{"compound": "Rb(H2)(SeH)", "space_group": "Pmc2_1, no. 26", "method": "HSE06", "calculated VBM–CBM gap [eV]": 4.32}
{"compound": "UAm3O7", "space_group": "Cmcm, no. 63", "method": "HSE06", "calculated VBM–CBM gap [eV]": 2.19}
{"compound": "ZnSn2F6", "space_group": "P2_1/c, no. 14", "method": "HSE06", "calculated VBM–CBM gap [eV]": 5.12}
{"compound": "K3La3ZrS8", "space_group": "R-3m, no. 166", "method": "HSE06", "calculated VBM–CBM gap [eV]": 2.97}